DFT results

Compound; Case; Functional; Ionization energy [eV]
Ba1 In1 O5 Ta1; (110) slab, about 11 Å thick, orientation given in the ordered crystal's axes, with radium in place of the outermost barium; DFT-r2SCAN; 5.34